Compound, Space group, Theory, Width of the energy range where the principal components of Re ε differ in sign [eV], ⟨ε2^inter⟩ (800–2500 nm)
In3CuNi, "Imma, #74", r²SCAN, 0.00, 41
LaIrInGa4, P4/mmm, r²SCAN, 0.00, 29
Ir2LaSrGe4, "Amm2, #38", r²SCAN, 0.00, 28
AgPt2NiSc4, "R-3m, #166", r²SCAN, 0.00, 26
Zn8Cu3Pt2, "C2/m, #12", r²SCAN, 0.00, 53
NiZrHf, "Fmmm, #69", r²SCAN, 0.00, 64
NiIr2Zn, C2/m, r²SCAN, 0.00, 58
SnPdSc2, "P21/m, #11", r²SCAN, 0.00, 38